## HfTaW2C4 in C2/m
r²SCAN results
min. W–1NN distance: 2.150 Å
maximum first-shell W–neighbour separation r_max: 2.354 Å